Calculated properties

Compound  Symmetry  Case  Theory  Remark  Result
SnF4 in its bulk form  I4/mmm  etch reaction SnF4(s) + CF3COOH(g) → SnF3(CF3COO)(g) + HF(g)  RPBE//r²SCAN+rVV10  only r2SCAN+rVV10 has a lab check's verdict  overall reaction energy per removed atom 0.41 eV
(0001) surface of β-Si3N4 covered with NH2 (6.0 nm⁻²) and NH (6.0 nm⁻²)  -  reaction N-ZrCl(NH2)2* + NH3 → N-Zr(NH2)3* + HCl (co-reactant's ligand exchange; following N-H* + ZrCl4 → N-ZrCl3* + HCl and then N-ZrCl3* + NH3 → N-ZrCl2(NH2)* + HCl and then N-ZrCl2(NH2)* + NH3 → N-ZrCl(NH2)2* + HCl; the grafted Zr is bonded to one N and three NH2 of the surface), simulation cell of area 1.50 nm²  r²SCAN+rVV10  -  reaction-induced change in the cell's outward surface dipole, with any gaseous byproduct removed, relative to the surface before the step 0.60 e Å
alpha-quartz silica  P3221, trigonal  pair made of Al substituting for Si and Mg substituting for Si (Al_Si–Mg_Si), global-minimum configuration found for each charge state  HSE  the pair may not be bound; the supercell may bias an open shell's anisotropy; not checked against measurements  algebraically smallest eigenvalue of Pij, the elastic dipole tensor, in the -2 charge state with EF at the valence-band edge (positive if the crystal expands) 1.8 eV; middle eigenvalue of the elastic dipole tensor, charge state -2, EF at the valence band maximum (positive for lattice expansion) 4.0 eV; highest principal component of the elastic dipole tensor, P_max (charge state -2, Fermi level at the valence band maximum, positive for expansion of the host) 9.0 eV
a-Ga-Zn-O (cation ratio Ga:Zn = 1:5)  -  O atom (bonded to 4 Zn at 1.87 to 2.05 Å), undefected host, quenched structure no. 7  r²SCAN with semicore states  such values missed their lab check; a learned potential made the glass  C_Q(¹⁷O) 2.66 MHz
titanium disilicide (TiSi2)  Cmcm, orthorhombic  Pt_i migration, cell edges ordered a < c < b  r²SCAN  not checked against measurements  activation energy for migration in the [100] direction 2.72 eV; migration barrier within the (010) plane 2.78 eV; upper-bound activation energy for migration in three dimensions 3.89 eV; solution energy at the highest saddle point, relative to bulk Pt 3.87 eV
bare hexagonal La2O3(0001)  -  ordered monolayer of the sulfonic acid C4H10O3S (R-SO3H → RSO3* + H*, R = butyl, H* on a surface anion), 3.74 molecules per nm², 2 per cell  rev-vdW-DF2  not checked against measurements; includes a rearrangement of the surface  reaction energy per molecule relative to the uncoated surface and gas-phase molecules (negative = favorable) -2.83 eV; energy change per unit area on reaction of the gas with the uncoated surface (negative if energy is released) -10.6 eV/nm²
alpha-alumina  -  pair made of Zn substituting for Al and a H interstitial (Zn_Al–H_i), total magnetic moment 1 μB for q = +1 and 0 μB for q = 0  HSE  such barriers missed their lab check, and real ones can be far lower  classical hole capture barrier at charge 0 from the configuration coordinate diagram 0.05 eV; nonradiative hole capture barrier in the Marcus approximation, charge state 0 before capture 0.08 eV
AlH(CH3)I(ads) → Al(CH3)I(ads) + H(ads) on Al/Cu-terminated θ-CuAl2(101)  -  -  RPBE//rev-vdW-DF2  -  forward barrier Ea,fwd, referenced to the adsorbed reactant 0.22 eV; ETS − E(gas-phase reactant) -0.68 eV
hexagonal InN (P63mc) in which Sn substitutes for 2.78% of the In (dopant concentration 8.9×10²⁰ cm⁻³)  -  periodic neutral impurities, r2SCAN lattice of the undoped host, spin-orbit coupling neglected  TASK on r²SCAN geometries  the same calculation in HSE06 missed its lab check  Fermi level with the valence band maximum set to zero 2.052 eV; absorption-edge blueshift 1.630 eV; electron optical mass 0.391 m0; ωp (unscreened) 1.77 eV
hydroxylated monoclinic ZrO2(-111), with 4.5 bridging OH per nm²  -  N atom (bonded to 2 C and Hf, and to Zr of the surface; one of 2 alike) of intact adsorbed HfCp(NMe2)3, coverage 0.75 per nm²  PBEsol ΔSCF on r²SCAN+rVV10 geometries  its lab check passed, but had no case like this; partly dissociated, with a bond stretched by over 18%; at best metastable, as a reacted form is lower; a bond of the surface opens  N 1s binding energy (referenced to the vacuum level of the adsorbate-free surface, calibrated to one measured line) 402.69 eV
Cr adatom on Rh(100)  -  -  r²SCAN+rVV10  the program warned about an electronic state; functionals disagree on its spin  energy change on exchange with a surface atom 0.194 eV
otherwise H-covered C(001)-2×1 (diamond)  -  reaction SiH3* → SiH2* + H* (decomposition of an adsorbed fragment; the group's H moves to a surface C atom that is bonded to its site) at the two atoms of one dimer (C-SiH3 and bare C), surface supercell of 1.01 nm²  r²SCAN+rVV10  -  H-C bond length of the newly formed bond in the product 1.10 Å
O dangling bond (backed by three Hf) with F in place of the O near the interface of amorphous HfO2 on monolayer MoS2  -  depth in a-HfO2 = 2.0 Å, relative to interface 1  HISS  one site in one model; not checked against measurements  passivation reaction energy (negative if exothermic) exchanging atoms with F2 molecules and O2 molecules (Fermi level at mid-gap of monolayer MoS2) -2.50 eV
gas-phase reaction Co(Me-amd)2 → Co(Me-amd) + Me-amd  -  Me-amd: N,N'-dimethylacetamidinato  a collision-limit estimate on r²SCAN-D4//PBE0-D3(BJ)  not checked against measurements; a ground state's spin is unsure  log10 of the upper-bound first-order rate constant (s⁻¹) in the high-pressure limit at 200 °C -22.3; log10 of the upper-bound first-order rate constant (s⁻¹) in the high-pressure limit at 300 °C -14.8; log10 of the upper-bound first-order rate constant (s⁻¹) in the high-pressure limit at 400 °C -9.6
unmodified cobalt (0001)  -  ordered monolayer of the carboxylic acid C11H5F17O2 (R-COOH → RCOO* + ½ H2, R = 1H,1H,2H,2H-perfluorodecyl), 3.81 × 10¹⁴ molecules/cm², 2 per cell  rev-vdW-DF2  not checked against measurements; uncertain by about 0.2 μB  coating-induced spin moment change of the ferromagnetic slab -0.1 μB per molecule
Ru(0001) (clean)  -  band of the Ru-O stretch of O bonded to C and Ru (one mode per cell) at the reacting site after the step CoCp(CO)2 → Co(C5H5)(CO)* + CO*, simulation cell of 1.0 nm²  GGA-PBEsol  not checked against measurements; the product may have lower forms  IR intensity per cell with the field normal to the surface 0.0 km/mol
Sb-for-Si substitution at one site 0.6 Å below the Si-terminated hexagonal MoSi2(10-11) surface  -  -  rev-vdW-DF2  this method missed its lab check on pure metals  energy change on replacing one silicon atom with antimony drawn from gaseous SbH3 less 3/2 H2, the removed atom going to solid silicon -1.85 eV; segregation energy relative to the equivalent site 4.5 Å below the surface (negative if this site is favored) -2.48 eV
the reaction CH3CHCH2* → CH3CHCH* + H* on Si-terminated CoSi2(111) precovered with 16.1 Si per nm²  -  1.12 nm² cell  harmonic transition-state theory on RPBE//rev-vdW-DF2  the barrier may be too high, as the path starts above the reactants' lowest state  log₁₀ of the forward rate constant kf (s⁻¹) at 200 °C -0.2; log₁₀ of the forward rate constant kf (s⁻¹) at 300 °C 2.4; log₁₀ of the forward rate constant kf (s⁻¹) at 400 °C 4.2; log10(k_rev/s⁻¹) at 300 °C, per site at unit coverages 0.9; log10 γ at 300 °C, γ = reaction probability per gas-surface collision -12.0
triply Si-backbonded Si dangling-bond defect with additional S close to where HfO2 meets the (001) face of silicon  -  at a depth of 0.6 Å in Si, measured from interface 1 between its upper (001) face and HfO2  HISS  one site in one model; one charge is only metastable; a lower structure may be missing; the passivant also bonds to other atoms; the defect moves or rebonds away from this site; a nearby site is lower; a lower state of another sort isn't counted; its depth differs with its charge; the same calculation in HSE06 missed its lab check  Fermi energy relative to the Si VBM at which charge states 0 and -1 are equally stable 1.57 eV
antipolar orthorhombic (Pbca) ZrO2 with La on 6.25% of the cation sites and compensating vacancies on 1.56% of the O sites  -  clamped to the polar phase's (001) plane at -2% biaxial strain, in its own lowest orientation, one quasi-random Zr30La2O63 cell  HSE06 on r²SCAN+rVV10 geometries  not checked against measurements  shift of the highest occupied level from its position in the polar Pca2_1 film, using anion alignment -0.09 eV; conduction band edge relative to that of the polar Pca21 film, with levels aligned at the anions -0.05 eV
6-cation-layer rutile (P42/mnm) GeO2(110) slab in vacuum  -  2×1 cell, bare, doped with 2 N for O and 1 O vacancy per 36 Å² cell, dopants in the middle layers  one-shot HSE06 on r²SCAN+rVV10 orbitals and geometries  not checked against measurements  nitrogen doping energy ΔE for film + NH3 → doped film + H2O 2.288 eV per N
amorphous In-Ga-Zn oxide (In:Ga:Zn = 3:2:1)  -  O atom (bonded to 2 Ga and 1 Zn; to 1 In, 2 Ga and 1 Zn without the defect; 1.67 Å from the defect) at an O vacancy holding two H (charge +2; as one H on metal and a hydroxyl; the missing O was bonded to 2 In, 1 Ga and 1 Zn; nearest metals Zn at 1.8 Å, Ga at 1.9 Å, In at 2.8 Å, In at 2.8 Å and In at 3.2 Å)  r²SCAN  not checked against measurements; a learned potential made the glass; without the cell's charged background, about 0.2 eV higher per unit of positive charge; with the core hole its sign may differ  initial-state O 1s core-level binding energy shift relative to the O average in the defect-free film 0.32 eV; ΔEB(O 1s, initial state) with respect to the same site in the defect-free cell 0.23 eV
gaseous SiH2Cl  -  name: chlorosilyl radical  G0W0@ωB97X-D3(BJ)//ωB97X-D3(BJ)  not checked against measurements  binding energy of occupied level 1, counted from the highest, with levels of like energy grouped 9.1 eV; binding energy of occupied level 2, counted from the highest, with levels of like energy grouped 11.9 eV; binding energy of occupied level 3, counted from the highest, with levels of like energy grouped 12.4 eV; binding energy of occupied level 4, counted from the highest, with levels of like energy grouped 12.9 eV; binding energy of occupied level 5, counted from the highest, with levels of like energy grouped 13.8 eV; binding energy of occupied level 6, counted from the highest, with levels of like energy grouped 13.9 eV
SiGe (F-43m) with Zn on 1.56% of the Ge sites (3.7×10²⁰ cm⁻³)  -  ordered alloy, periodic array of neutral dopants, at the undoped r2SCAN lattice, no spin-orbit coupling  TASK on r²SCAN geometries  the same calculation in HSE06 missed its lab check  computed ΔEg on doping (host-like band edges) -0.146 eV